Simulation summary

[PBE+U] orthorhombic CrV₉O₁₅F₅ (Amm2): maximum site-projected spin moment = 3.020 μ_B